First-principles data

| Compound | Symmetry | System | Functional | Remark | Calculated ε(lowest unoccupied) − ε(highest occupied) [eV] |
|---|---|---|---|---|---|
| Al5As4InSb2 | P3m1, trigonal | substitutional Hg impurity at the Al site (Hg_Al) (site 4 of 5), 1 in 20 | revM11 | - | 0.000 |
| F6FeLiTl2 | Fm-3m, cubic | neutral native F interstitial (F_i), 30-atom cell | r2SCAN+rVV10 | - | 0.312 |
| Sn3Br2I4 | P-3m1 | In substituting for Sn (next to 3 Br and 3 I), 1 in 12 | revPBE0 | - | 1.182 |
| Pb2Se2SnTe | P-3m1, trigonal | - | PBEsol | - | 0.000 |
| RbAuS2O8 | P-1 | neutral O vacancy (site 1 of 4), 36-atom cell | r2SCAN+D4 | - | 2.207 |
| As2Ga4PSb | Amm2, orthorhombic | substitutional C impurity at the P site (C_P), 1 in 4 | vdW-DF3-opt1 | - | 0.000 |
| AlIn3P2Sb2 | Amm2, orthorhombic | substitutional S impurity at the P site (S_P), 25% S | PBEsol | - | 0.000 |
| GaInP2 | R-3m, rhombohedral | substitutional Hg impurity at the In site (Hg_In), 1 in 8 | r2SCAN+D3(BJ) | doubtful: the moment doesn't fit the electron count, so bands are partly filled on this k-mesh | 0.000 |